Simulation summary

Task: estimate the DFT (LDA) result for LiCd₂InSe₄ (I4̄2m) (-3% biaxial strain in the (001) plane).
Answer: calculated direct band gap 0.876 eV

Task: estimate the DFT (r2SCAN) result for manganese tetraboride (Pnnm) (+0.75% uniaxial strain along [100]).
Answer: magnetic moment per atom 0.13 Bohr magnetons per atom

Task: estimate the GW (G₀W₀@HSE06) result for C₄H₁₂Br₄FeAs (F4̄3m) (at 3 GPa).
Answer: calculated band gap 4.58 eV

Task: estimate the DFT (r2SCAN) result for IrNi₃Co₆Al₂ (P3m1) (on the lattice of IrNi3Ag6Al2).
Answer: magnetic moment per atom 1.13 Bohr magnetons per atom